Calculated properties

Q: What does PET-OMat-S (machine-learned potential) give for tetragonal ordered NbW₀.₅Mo₀.₅ (P4/mmm)?
A: The softest optical mode frequency at q = 0 (negative if unstable) is 121.8 1/cm.

Q: What does MEAM (force field) give for tetragonal Fe₇Co (I4/mmm)?
A: The softest optical mode frequency at q = 0 (negative if unstable) is 120.6 1/cm.

Q: What does PET-OMat-S (machine-learned potential) give for Zr3NbPd2 (P4/mmm)?
A: The softest optical mode frequency at q = 0 (negative if unstable) is 71.45 1/cm.

Task: estimate the PBEsol result for YScAu2Ge2 (P3m1).
Answer: softest optical mode frequency at q = 0 (negative if unstable) 70.64 1/cm

Task: estimate the PBEsol result for Ba2CuZn (R3m).
Answer: softest optical mode frequency at q = 0 (negative if unstable) 45.12 1/cm

Q: What does PET-MAD-S 1.6 (machine-learned potential) give for cubic AgTeF₆ (Fm3̄m)?
A: The softest optical mode frequency at q = 0 (negative if unstable) is 35.92 1/cm.

Q: What does PET-OMat-S (machine-learned potential) give for triclinic AuCuSn₃ (P1̄)?
A: The softest optical mode frequency at q = 0 (negative if unstable) is 25.10 1/cm.

Q: What does PET-MAD-S 1.6 (machine-learned potential) give for monoclinic RhPtPd₄ (C2/m)?
A: The softest optical mode frequency at q = 0 (negative if unstable) is 51.14 1/cm.

Q: What does PET-OMat-S (machine-learned potential) give for tetragonal Pb₄SnSeTe₄ (I4mm)?
A: The softest optical mode frequency at q = 0 (negative if unstable) is -38.76 1/cm.

Task: estimate the LDA result for orthorhombic HgZn₂Te₃ (Imm2).
Answer: softest optical mode frequency at q = 0 (negative if unstable) 33.03 1/cm

Task: estimate the PBEsol result for KHSe3 (P-1).
Answer: softest optical mode frequency at q = 0 (negative if unstable) 42.60 1/cm

Q: What does PBEsol give for rhombohedral ordered Cd₀.₅Zn₀.₅S₀.₇₅Se₀.₂₅ (R3m)?
A: The softest optical mode frequency at q = 0 (negative if unstable) is 35.03 1/cm.

Q: What does SevenNet-l3i5 (machine-learned potential) give for trigonal Ag₈Cu (P3̄1m)?
A: The softest optical mode frequency at q = 0 (negative if unstable) is 56.76 1/cm.

Task: estimate the Stillinger-Weber (force field) result for rhombohedral ordered Cd₀.₈Zn₀.₂S₀.₈Te₀.₂ (R3m).
Answer: softest optical mode frequency at q = 0 (negative if unstable) 44.60 1/cm

Task: estimate the PBEsol result for Tl2WBr6 (I4/m).
Answer: softest optical mode frequency at q = 0 (negative if unstable) 20.94 1/cm

Task: estimate the PET-MAD-S 1.6 (machine-learned potential) result for orthorhombic TiVGe (Pnma).
Answer: softest optical mode frequency at q = 0 (negative if unstable) 92.48 1/cm

Q: What does PBEsol give for tetragonal LaPtAuGa₂ (P4/nmm)?
A: The softest optical mode frequency at q = 0 (negative if unstable) is 47.42 1/cm.

Task: estimate the PBEsol result for orthorhombic InAl₂P₂Sb (Imm2).
Answer: softest optical mode frequency at q = 0 (negative if unstable) 56.07 1/cm

Q: What does SevenNet-l3i5 (machine-learned potential) give for tetragonal NbIr₅Ga₄ (P4/mmm)?
A: The softest optical mode frequency at q = 0 (negative if unstable) is 20.19 1/cm.

Task: estimate the PET-OMat-S (machine-learned potential) result for TaNi2Al3 (P4/mmm).
Answer: softest optical mode frequency at q = 0 (negative if unstable) 104.2 1/cm

Q: What does MACE-MPA-0 (machine-learned potential) give for monoclinic ZrTi₃Nb₃ (P2₁/m)?
A: The softest optical mode frequency at q = 0 (negative if unstable) is -49.88 1/cm.

Task: estimate the MACE-MPA-0 (machine-learned potential) result for tetragonal TiNb₂CN₂ (I4/mmm).
Answer: softest optical mode frequency at q = 0 (negative if unstable) 77.19 1/cm

Task: estimate the EAM (force field) result for orthorhombic WPt₅ (Cmmm).
Answer: softest optical mode frequency at q = 0 (negative if unstable) 77.71 1/cm

Task: estimate the PBEsol result for BaZnP (C2/m).
Answer: softest optical mode frequency at q = 0 (negative if unstable) 52.41 1/cm